## VO3 [C2/m]
r2SCAN+rVV10//rev-vdW-DF2 results
remark: not checked against measurements; has imaginary modes; open d shells are described poorly without a U
formation energy: -2.15 eV per atom

## clean InAs (110), reaction Zn (adatom) + In (top layer) → Zn (top layer) + In (adatom) (an adatom's exchange into the top layer), 1.57 nm² cell
RPBE//r2SCAN+rVV10 results
remark: not checked against measurements
Ea: 0.92 eV
barrier for the reverse reaction: 1.24 eV

## gaseous POCl2, name: dichlorooxophosphorus
CCSD(T)//ωB97X-D3(BJ) results
remark: not checked against measurements
ionization energy without geometry relaxation: 9.98 eV
adiabatic IE: 8.84 eV
EA (vertical): 2.65 eV
adiabatic EA: 3.67 eV
VDE of the anion: 4.39 eV

## Cu_Nb in a-NbN, mean over sites
PBEsol on r2SCAN geometries results
remark: not checked against measurements; a learned potential made the glass; some hops end in hardly any well; only 2 sites gave a value; sites were chosen for an easy hop of the host's atom
vacancy-mediated migration barrier into an adjacent Nb vacancy: 0.17 eV